- polar orthorhombic (Pca21) Hf0.5Zr0.5O2 with Ce on 6.25% of the cation sites, (001) film, εxx = εyy = -3%, single SQS cell (Hf15Zr15Ce2O64): r²SCAN+rVV10 effective coordination number of O 3.4, mean bond length of O 2.120 Å
- polar o-Hf0.5Zr0.5O2 with 3.12% of the cations replaced by Ca and 1.56% of the O sites left vacant as compensation, in-plane lattice fixed to the polar phase's (111) plane at -1% biaxial strain, most stable orientation of this phase, one Zr16Hf15CaO63 special quasirandom structure: r²SCAN+rVV10 effective coordination number of O 3.4, mean bond length of O 2.131 Å
- polar o-Hf0.5Zr0.5O2 with 6.25% of the cations replaced by Sb and 1.56% of the O sites left vacant as compensation, zero external stress, random alloy modelled by one Hf15Zr15Sb2O63 SQS: r²SCAN+rVV10 effective coordination number of O 3.4, mean bond length of O 2.137 Å
- P21/c Hf0.5Zr0.5O2 with 3.12% of the cations replaced by Mg, charge-balanced by O vacancies at 1.56% site concentration, in-plane lattice fixed to the polar phase's (001) plane at +1% biaxial strain, most stable orientation of this phase, one Zr16Hf15MgO63 special quasirandom structure: r²SCAN+rVV10 effective coordination number of O 3.4, mean bond length of O 2.138 Å
- antipolar orthorhombic (Pbca) ZrO2 with Y on 6.25% of the cation sites and Nb on 6.25% of the cation sites, clamped to the polar phase's (001) plane at 0% biaxial strain, in its own lowest orientation, one quasi-random Zr28Y2Nb2O64 cell: r²SCAN+rVV10 effective coordination number of O 3.4, mean bond length of O 2.143 Å
- C:Hf0.5Zr0.5O2 in the non-polar Pbcn phase, 6.25% C on cation sites, zero external stress, random alloy modelled by one Hf15Zr15C2O64 SQS: r²SCAN+rVV10 effective coordination number of O 2.6, mean bond length of O 1.999 Å
- tetragonal (P42/nmc) Hf0.5Zr0.5O2 with Nd on 12.5% of the cation sites and compensating vacancies on 3.12% of the O sites, stress-free, one quasi-random Hf14Zr14Nd4O62 cell: r²SCAN+rVV10 effective coordination number of O 3.4, mean bond length of O 2.169 Å
- antipolar o-Hf0.5Zr0.5O2 (Pbca) with 6.25% Al cation substitution compensated by 1.56% vacancies on the O sublattice, in-plane lattice fixed to the polar phase's (111) plane at +3% biaxial strain, most stable orientation of this phase, one Hf15Zr15Al2O63 special quasirandom structure: r²SCAN+rVV10 effective coordination number of O 3.3, mean bond length of O 2.131 Å
- polar o-Hf0.5Zr0.5O2 with 3.12% of the cations replaced by Ba and 1.56% of the O sites left vacant as compensation, (111) film, εxx = εyy = +3%, single SQS cell (Zr16Hf15BaO63): r²SCAN+rVV10 effective coordination number of O 3.2, mean bond length of O 2.145 Å
- monoclinic (P21/c) ZrO2 with La on 3.12% of the cation sites, Y on 3.12% of the cation sites and compensating vacancies on 1.56% of the O sites, stress-free, one quasi-random Zr30LaYO63 cell: r²SCAN+rVV10 effective coordination number of O 3.4, mean bond length of O 2.147 Å
- polar orthorhombic (Pca21) Hf0.5Zr0.5O2 with Ge on 6.25% of the cation sites, in-plane lattice fixed to the polar phase's (001) plane at +3% biaxial strain, most stable orientation of this phase, one Hf15Zr15Ge2O64 special quasirandom structure: r²SCAN+rVV10 (remark: the best-oriented polar phase is strongly distorted) effective coordination number of O 3.0, mean bond length of O 2.099 Å
- polar o-Hf0.5Zr0.5O2 with 6.25% of the cations replaced by Ga and 1.56% of the O sites left vacant as compensation, (001) film, εxx = εyy = 0%, single SQS cell (Hf15Zr15Ga2O63): r²SCAN+rVV10 effective coordination number of O 3.3, mean bond length of O 2.122 Å
- polar orthorhombic (Pca21) Hf0.5Zr0.5O2 with Gd on 6.25% of the cation sites and compensating vacancies on 1.56% of the O sites, (001) film at -2% biaxial strain, one quasi-random Hf15Zr15Gd2O63 cell: r²SCAN+rVV10 effective coordination number of O 3.4, mean bond length of O 2.125 Å
- antipolar Pbca phase of Hf0.5Zr0.5O2 with 6.25% cation-site Y and 3.12% anion-site F substitution, zero external stress, random alloy modelled by one Hf15Zr15Y2O62F2 SQS: r²SCAN+rVV10 effective coordination number of O 3.4, mean bond length of O 2.144 Å, effective coordination number of F 3.0, mean bond length of F 2.216 Å
- wurtzite ZnO with Li on 25% of the cation sites and Sc on 25% of the cation sites, stress-free, one quasi-random Zn24Li12Sc12O48 cell: r²SCAN+rVV10 effective coordination number of O 4.0, mean bond length of O 1.997 Å
- P21/c monoclinic ZrO2 with 6.25% La and 3.12% Si cation-site substitution and 1.56% compensating O-site vacancies, zero external stress, random alloy modelled by one Zr29La2SiO63 SQS: r²SCAN+rVV10 (remark: the monoclinic phase is strongly distorted) effective coordination number of O 3.1, mean bond length of O 2.112 Å
- monoclinic (P21/c) ZrO2 with Al on 6.25% of the cation sites, Ce on 3.12% of the cation sites and compensating vacancies on 1.56% of the O sites, stress-free, one quasi-random Zr29Al2CeO63 cell: r²SCAN+rVV10 effective coordination number of O 3.3, mean bond length of O 2.125 Å
- polar orthorhombic (Pca21) Hf0.5Zr0.5O2 with Ti on 6.25% of the cation sites, clamped to the polar phase's (111) plane at -1% biaxial strain, in its own lowest orientation, one quasi-random Hf15Zr15Ti2O64 cell: r²SCAN+rVV10 effective coordination number of O 3.4, mean bond length of O 2.120 Å
- antipolar o-Hf0.5Zr0.5O2 (Pbca) with 6.25% Sc cation substitution compensated by 1.56% vacancies on the O sublattice, in-plane lattice fixed to the polar phase's (001) plane at +2% biaxial strain, most stable orientation of this phase, one Hf15Zr15Sc2O63 special quasirandom structure: r²SCAN+rVV10 effective coordination number of O 3.4, mean bond length of O 2.149 Å
- HfO2:La,Ta (6.25 and 6.25 cat%, respectively) in the monoclinic P21/c phase, in-plane lattice fixed to the polar phase's (001) plane at +2% biaxial strain, most stable orientation of this phase, one Hf28La2Ta2O64 special quasirandom structure: r²SCAN+rVV10 effective coordination number of O 3.3, mean bond length of O 2.127 Å